Relaxed structures from a DFT study of these cases:
- the reaction RuCp2 → C10H9Ru* + H* (by C-H scission; RuCp2 = bis(cyclopentadienyl)ruthenium) at a full inhibitor layer of ethanol (bound by EtOH → C2H5O* + ½ H2; 5.7 per nm²) on bare Ru(0001)
- the reaction [C2H5O]* + RuCp2 → C5H5* + [C2H5O]Ru(C5H5) (RuCp2 = bis(cyclopentadienyl)ruthenium) at a full inhibitor layer of ethanol (bound by EtOH → C2H5O* + ½ H2; 5.7 per nm²) on bare Ru(0001)
- bis(cyclopentadienyl)ruthenium adsorbed on a full inhibitor layer of ethanol (bound by EtOH → C2H5O* + ½ H2; 5.7 per nm²), less one molecule per cell, on bare Ru(0001)
- the reaction RuCp2 → C10H9Ru* + H* (by C-H scission; RuCp2 = bis(cyclopentadienyl)ruthenium) at a full inhibitor layer of ethanol (bound by EtOH → C2H5O* + ½ H2; 5.7 per nm²), less one molecule per cell, on bare Ru(0001)
- the reaction [C2H5O]* + RuCp2 → C5H5* + [C2H5O]Ru(C5H5) (RuCp2 = bis(cyclopentadienyl)ruthenium) at a full inhibitor layer of ethanol (bound by EtOH → C2H5O* + ½ H2; 5.7 per nm²), less one molecule per cell, on bare Ru(0001)
- bis(cyclopentadienyl)ruthenium adsorbed on a full inhibitor layer of ethanol (bound by EtOH → C2H5O* + ½ H2; 5.7 per nm²) on bare Ru(0001)

They can include metastable forms and reference structures, such as a clean host or a free molecule. Learned potentials proposed many of the starting structures, and made any amorphous part.

A slab (C28H55O9Ru101), relaxed in r2SCAN+rVV10 with the first 50 atoms held:
193
Lattice="13.485 0 0 -6.7425 11.6784 0 0 0 30" pbc="T T F"
Ru 0 1.557 6
Ru 2.697 1.557 6
Ru 5.394 1.557 6
Ru 8.091 1.557 6
Ru 10.788 1.557 6
Ru -1.349 3.893 6
Ru 1.348 3.893 6
Ru 4.045 3.893 6
Ru 6.742 3.893 6
Ru 9.439 3.893 6
Ru -2.697 6.229 6
Ru 0 6.229 6
Ru 2.697 6.229 6
Ru 5.394 6.229 6
Ru 8.091 6.229 6
Ru -4.046 8.564 6
Ru -1.349 8.564 6
Ru 1.348 8.564 6
Ru 4.045 8.564 6
Ru 6.742 8.564 6
Ru -5.394 10.9 6
Ru -2.697 10.9 6
Ru 0 10.9 6
Ru 2.697 10.9 6
Ru 5.394 10.9 6
Ru 1.348 0.779 8.126
Ru 4.045 0.779 8.126
Ru 6.742 0.779 8.126
Ru 9.439 0.779 8.126
Ru 12.136 0.779 8.126
Ru 0 3.114 8.126
Ru 2.697 3.114 8.126
Ru 5.394 3.114 8.126
Ru 8.091 3.114 8.126
Ru 10.788 3.114 8.126
Ru -1.349 5.45 8.126
Ru 1.348 5.45 8.126
Ru 4.045 5.45 8.126
Ru 6.742 5.45 8.126
Ru 9.439 5.45 8.126
Ru -2.697 7.786 8.126
Ru 0 7.786 8.126
Ru 2.697 7.786 8.126
Ru 5.394 7.786 8.126
Ru 8.091 7.786 8.126
Ru -4.046 10.121 8.126
Ru -1.349 10.121 8.126
Ru 1.348 10.121 8.126
Ru 4.045 10.121 8.126
Ru 6.742 10.121 8.126
Ru 0.016 1.548 10.247
Ru 2.679 1.547 10.246
Ru -1.351 3.906 10.248
Ru 4.054 3.904 10.243
Ru 0.005 6.226 10.223
Ru 8.105 6.238 10.244
Ru -4.052 8.549 10.239
Ru -1.333 8.565 10.246
Ru 6.744 8.561 10.22
Ru -0.009 10.898 10.247
Ru 2.71 10.891 10.242
Ru 10.777 1.55 10.251
Ru 5.401 1.555 10.254
Ru 8.09 1.571 10.259
Ru 1.354 3.898 10.277
Ru 6.743 3.877 10.255
Ru 9.44 3.888 10.252
Ru -2.691 6.215 10.273
Ru 2.701 6.217 10.272
Ru 5.388 6.22 10.275
Ru 1.344 8.564 10.269
Ru 4.049 8.569 10.267
Ru -5.399 10.915 10.281
Ru -2.691 10.908 10.25
Ru 5.388 10.895 10.282
Ru 4.049 0.822 12.299
Ru 6.777 0.753 12.308
Ru 9.395 0.762 12.306
Ru 12.125 0.814 12.294
Ru -0.032 3.093 12.286
Ru 2.751 3.114 12.295
Ru 5.355 3.099 12.312
Ru 10.834 3.088 12.303
Ru 8.108 3.162 12.328
Ru 6.759 5.419 12.293
Ru 9.419 5.424 12.3
Ru -1.323 5.472 12.315
Ru 1.342 5.457 12.324
Ru 4.04 5.469 12.304
Ru -2.725 7.814 12.282
Ru 0.012 7.753 12.308
Ru 2.729 7.767 12.306
Ru 5.409 7.768 12.303
Ru 8.051 7.796 12.299
Ru -4.001 10.106 12.279
Ru -1.383 10.083 12.315
Ru 1.31 10.147 12.285
Ru 6.739 10.078 12.295
Ru 1.344 0.761 12.383
Ru 4.012 10.107 12.377
O -1.337 2.375 13.849
O 6.721 8.498 13.849
O -2.707 9.298 13.846
O 4.027 2.376 13.874
O 8.258 4.652 13.929
O 0.013 6.262 13.859
O 1.328 11.671 13.858
O 1.389 0.85 14.368
H 3.176 7.991 14.409
O 3.902 9.946 14.388
H 1.966 9.268 14.688
C 3.021 9.012 14.902
H -5.239 10.546 14.902
H 6.62 11.219 14.903
H -3.145 6.004 14.995
H 4.136 4.741 15.056
C -5.813 11.457 15.145
H 6.669 6.228 15.193
C 7.995 0.01 15.279
H 7.958 2.147 15.349
C -1.317 2.459 15.268
C 3.884 2.62 15.274
H 9.429 3.732 15.339
C 8.749 4.588 15.266
C 0.12 6.333 15.283
H 5.049 6.908 15.289
C 6.616 8.376 15.267
C -2.727 9.312 15.263
H -3.137 11.408 15.339
H 6.367 1.401 15.375
H 5.627 3.872 15.424
H 2.094 5.512 15.396
H -1.423 10.998 15.439
H 10.174 1.72 15.506
H 2.814 2.623 15.501
H -1.558 3.495 15.546
H 0.81 4.302 15.453
H 0.457 7.344 15.541
H 11.406 0.461 15.552
H -0.293 2.241 15.584
C 4.557 3.919 15.645
H 8.837 6.725 15.575
C 6.074 7.021 15.649
H -2.002 8.572 15.626
H -3.725 8.987 15.582
H 5.959 9.18 15.612
H 0.646 10.832 15.596
C 7.389 1.308 15.748
C 9.483 5.85 15.66
H -0.881 6.186 15.708
H 7.614 8.538 15.694
H 2.264 11.543 15.667
H 4.337 1.781 15.815
C 1.098 5.3 15.789
C -2.422 10.7 15.765
C 11.18 1.485 15.861
H 7.899 4.406 15.936
C 3.179 8.824 16.404
C 1.059 0.067 16.634
H 4.418 4.144 16.707
H 9.837 5.772 16.692
H 6.086 6.895 16.736
H 4.201 8.559 16.668
H 7.386 1.37 16.84
H 2.513 8.034 16.761
H -0.29 9.055 16.849
H 2.082 0.359 16.881
H 0.391 0.87 16.95
H 1.141 5.306 16.882
H 2.916 9.747 16.927
H -2.47 10.736 16.857
H 11.188 1.54 16.953
H -5.938 10.851 17.21
H -3.812 8.283 17.628
C -0.1 9.15 17.906
H -0.449 11.329 18.283
H 0.438 7.063 18.513
C -3.589 8.421 18.675
C -0.178 10.357 18.665
C 0.29 8.096 18.787
H -3.963 10.606 18.991
H -3.02 6.36 19.34
C -3.668 9.651 19.398
Ru -1.612 8.919 19.46
C -3.172 7.401 19.582
C 0.164 10.049 20.018
C 0.455 8.652 20.092
C -3.301 9.389 20.754
H 0.198 10.749 20.838
C -2.995 7.998 20.867
H 0.745 8.113 20.98
H -3.265 10.113 21.553
H -2.686 7.487 21.766
